Computed values

Ruddlesden-Popper Ba2PbO4 [I4/mmm] / the study of doping limits (r2SCAN, against HSE06's band edges) / p-type dopability limit above the valence band edge: 1.00 eV / E$_{CBM}$ − E$_{pin}$ for n-type doping: -0.63 eV